Calculated properties

Task: estimate the r²SCAN result for Ti6C3SO (space group C2, monoclinic).
Answer: crystallographic density Dx 4.684 g/cm^3, average nearest-neighbor distance ⟨dNN⟩ 2.124 angstrom, lattice parameter a 5.388 angstrom, lattice parameter b 9.328 angstrom, c-axis length 5.536 angstrom and interaxial angle β in the conventional cell 108.9 degrees

Q: What does HSE give for Sb2Si3S9 (space group P63/m, hexagonal)?
A: The crystallographic density Dx is 2.660 g/cm^3, the average nearest-neighbor distance ⟨dNN⟩ is 2.168 angstrom, the lattice parameter a is 8.449 angstrom, the c-axis length is 12.45 angstrom and the average nearest-neighbor distance around Sb (CN = 3) is 2.463 angstrom.

Task: estimate the GGA-PBEsol result for Hf5VNb2Co4 intermetallic (space group I4/mmm, tetragonal).
Answer: crystallographic density Dx 11.79 g/cm^3, average nearest-neighbor distance ⟨dNN⟩ 2.700 angstrom, lattice parameter a 4.344 angstrom, c-axis length 20.37 angstrom, average nearest-neighbor distance around V (CN = 14) 2.804 angstrom and average nearest-neighbor distance around Hf (CN = 14) 2.970 angstrom

Q: What does r²SCAN give for molybdenum cobalt nickel silicide (Mo2CoNi3Si6) (space group Pm, monoclinic)?
A: The crystallographic density Dx is 6.071 g/cm^3, the average nearest-neighbor distance ⟨dNN⟩ is 2.321 angstrom, the lattice parameter a is 6.541 angstrom, the lattice parameter b is 3.777 angstrom, the c-axis length is 6.942 angstrom and the interaxial angle β in the conventional cell is 108.3 degrees.